When the reaction O-H* + MoCl5 → O-MoCl4* + HCl (with that O pulled off the surface) on OH-covered m-HfO<sub>2</sub>(-111) (terminal hydroxyls: 2.3 nm⁻², bridging hydroxyls: 2.3 nm⁻²) (supercell area of 1.31 nm²) is calculated with r2SCAN+rVV10 (remark: not checked against measurements; other bonds change too), the reaction energy to the adsorbed products, relative to the separated reactants is -3.39 eV, the E(separated products) − E(separated reactants) is -2.90 eV and the energy cost of desorbing the volatile by-product is 0.48 eV.